Ag₂Co₂TiSe₆ (P3̄1m) by MACE-MPA-0 (machine-learned potential) → formation energy per atom -0.37 eV per atom
ordered Mg₀.₅Zn₀.₅LaAl (Immm) by r²SCAN → formation energy per atom -0.32 eV per atom
Cu₅Hg₂Al (I4/mmm) by r²SCAN → formation energy per atom 0.03 eV per atom
MgRu₂P (Cmcm) by MACE-MPA-0 (machine-learned potential) → formation energy per atom -0.50 eV per atom
CrTa₄NbSi₆ (P2/m) by r2SCAN+rVV10 → formation energy per atom -0.02 eV per atom
ScVNO (P4/mmm) by GGA-PBEsol → formation energy per atom -2.03 eV per atom
Ta2MoGe2Si4 (C2) by GGA-PBEsol → formation energy per atom -0.44 eV per atom
Hg₄SnS₅ (R3̄m) by r2SCAN+rVV10 (remark: doubtful: it includes the strain energy of another functional's geometry) → formation energy per atom -0.23 eV per atom